We ran PBEsol on the band of the O-H stretch of hydrogen-bonded OH bonded to Si (the lower in wavenumber of 2 such; one mode per cell) at the reacting site after the step O-H* + SiMe3Cl → O-SiMe3* + HCl on a-SiO2 with 4.1 surface OH sites per nm² (1.5 nm² supercell) (remark: such values missed their lab check in r2SCAN+rVV10; one small patch, and a learned potential made the glass; the product may have lower forms) and found that its harmonic wavenumber is 3144 cm-1. When a S–F defect pair (S_Si–F_i) in diamond cubic Si (charge +1, C1 symmetry, local vibrational mode: the only one, mainly a stretch of Si-F) is calculated with r²SCAN, the harmonic wavenumber is 826 cm-1, the harmonic wavenumber (64-site cell, one k-point) is 829 cm-1 and the harmonic wavenumber (³⁰Si in place of ²⁸Si at a Si 1.62 Å from the defect's F) is 816 cm-1.